NaBeAs (P6_3/mmc), (11-20) surface, 3.8-Å-thick slab by HSEsol -> conduction band minimum below the vacuum level 2.42 eV